Calculated properties

Formula & Symmetry & Case & Functional & Result \\
\hline
Ta3VS10 & Pmm2 & - & optB88-vdW & cell volume per atom 22.0 A^3/atom \\
ScTi3N4 & Pm-3m & +1% biaxial strain in the (001) plane & GFN1-xTB (tight binding) & energy relative to the unstrained structure 2.122 meV per atom; average of the two in-plane principal stresses (tension taken as positive) 2.936 GPa \\